Formula, Theory, Site energy difference (final site minus initial site) [eV], Migration barrier Em [eV]
"Si⁰–Si²⁺–O diffusion pathway for carbon at the interface between (001) silicon and SiO2 (model A, entry 3: Si–Si = 2.40 Å, Si–O–Si = 126°) subjected to +0.6% strain", PET-MAD (a learned potential), 2.69, 2.77
"O migrating along Ge-CH2-Si⁴⁺ (Ge substituting for Si⁴⁺ and CH2 for O) in amorphous SiO2 (model B, across 48, Si-O-Si bond angle 164°) under +5.0% strain", PET-MAD (a learned potential), -0.451, 1.01
"P migration along the O–Ge–O path (Ge substituting for Si⁴⁺) at the Si(001)/SiO2 interface (model A, around site 32, Si–O–Si angles of 167° and 165°)", PET-MAD (a learned potential), 0.212, 0.562
"O→O hop of H across Sc_Si (Sc for Si⁴⁺) in a-SiO2 (model A, strain +5.0%, site 12, θ(Si–O–Si) = 123°, 154°)", HSE06, 0.573, 0.825
"B diffusion via the Si³⁺-O-Ga path, with Ga on the Si⁴⁺ site, at a +4.4%-strained rough Si(001)/SiO2 interface (across site 28, ∠Si-O-Si = 163°)", "HSE06 (VASP, on relaxed structures)", -0.0416, 1.57
"S hopping along Si⁰-Si¹⁺-O at a Si(110)/SiO2 interface, model D (entry 57: Si-Si 2.41 Å, Si-O-Si 152°) at +3.0% strain", PET-MAD (a learned potential), 2.89, 3.59
"O migration in the +1 charge state along the Si⁰–Si²⁺–O path at the Si(001)/SiO2 interface (model B, entry 30, Si–Si distance 2.37 Å, Si–O–Si angle 143°)", PET-MAD (a learned potential), 5.59, 5.88
Si²⁺–O–Si³⁺ diffusion path of As across interfacial bridge #30 (171° angle at O) in Si(001)/SiO2 with interface roughness and +6.0% applied strain, "r2SCAN (CP2K, on a learned potential's structure, mesh: 2, spin orbit: False)", -0.0683, 1.64
"Si diffusion step along Si⁰–Si³⁺–O in SiO2/Si(001) interface model A (entry 1, d(Si–Si) = 2.39 Å, ∠Si–O–Si = 118°) at strain ε = +2.7%", PET-MAD (a learned potential), 1.37, 1.37
"B migration along the Si⁰-Si²⁺-O path at the Si(001)/SiO2 interface under +6.0% strain (model B, entry 28, Si-Si bond length 2.36 Å, Si-O-Si bond angle 143°)", PET-MAD (a learned potential), -0.0991, 1.66
"Si hopping along Si⁴⁺-NH(for O)-Si⁴⁺ in amorphous SiO2, model G (across 21: Si-O-Si 130°)", "r2SCAN (CP2K, relaxed, test path: True)", -0.910, 0.811
"Ge hopping along Si⁰-C(for Si¹⁺)-CH2(for O) at a Si(110)/SiO2 interface, model A (entry 46: Si-Si 2.36 Å, Si-O-Si 146°) at -1.5% strain", "r2SCAN (VASP, on a learned potential's structure, spin orbit: False)", -0.690, 2.01
Si⁴⁺–O–Si⁴⁺ diffusion path of palladium (charge state +1) across site 5 (Si–O–Si = 125°) in a-SiO2 structure A, PET-MAD (a learned potential), 0.484, 0.484
"C diffusion hop along (NH)_O–Si⁴⁺–O in Si(001)/SiO2 interface model A at a strain of +4.0% (around site 4, ∠Si–O–Si = 126° and 162°)", "r2SCAN (VASP, on a learned potential's structure)", 2.10, 3.40
"Al diffusion step along O-Si⁴⁺-O in a-SiO2 (model A, site 79, θ(Si-O-Si) = 137°, 138°)", HSE06, 0.184, 2.03
"Ge hopping along Si¹⁺-C(for Si¹⁺)-NH(for O) at a Si(110)/SiO2 interface, model A (entry 47: Si-Si 2.30 Å, Si-O-Si 146°) at +1.4% strain", PET-MAD (a learned potential), -2.28, 0
"B hopping along Sn(for Si⁰)-Ge(for Si³⁺)-O at a Si(110)/SiO2 interface, model A (entry 1: Si-Si 2.33 Å, Si-O-Si 125°)", "HSE06 (CP2K, on relaxed structures)", -1.62, 0.796
"Si⁰–Si²⁺–O diffusion pathway for germanium at the interface between (001) silicon and SiO2 (model A, entry 3: Si–Si = 2.40 Å, Si–O–Si = 126°) subjected to +0.6% strain", PET-MAD (a learned potential), 0.0186, 0.797
"nitrogen jump along Si(IV)-O-Si(IV) in amorphous SiO2 model A (across bridge 2, Si-O-Si bond angle of 123°)", "r2SCAN (CP2K, relaxed)", -0.198, 0.119
"B hopping along Si⁰-Ge(for Si³⁺)-O at a Si(110)/SiO2 interface, model A (entry 1: Si-Si 2.33 Å, Si-O-Si 125°)", "HSE06 (CP2K, on relaxed structures)", -1.07, 1.54
"Ga hopping along Si¹⁺-Si³⁺-O at a rough Si(001)/SiO2 interface (entry 5: Si-Si 2.34 Å, Si-O-Si 128°) with charge +2", PET-MAD (a learned potential), 0.684, 1.14
"C hopping along O-Sn(for Si⁴⁺)-NH(for O) at a Si(110)/SiO2 interface, model D (around 7: Si-O-Si 127° and 159°)", PET-MAD (a learned potential), 2.87, 3.02
"O hopping along Si⁰-Si³⁺-BH(for O) at a Si(111)/SiO2 interface, model E (entry 50: Si-Si 2.34 Å, Si-O-Si 136°) at -1.5% strain with charge +1", PET-MAD (a learned potential), -1.19, 1.70
"As diffusion step at the (001) Si/SiO2 boundary (structure B, path Si³⁺→O→Ge-substituted Si³⁺ site, across #6, Si-O-Si = 137°)", PET-MAD (a learned potential), -0.643, 0.147